Computed values

[r²SCAN] LiTiSi2O6 clinopyroxene (C2/c, #15): average volume per atom = 11 Å³ per atom
[GGA-PBEsol] TiMoAl4 (Imma, #74): average volume per atom = 15 Å³ per atom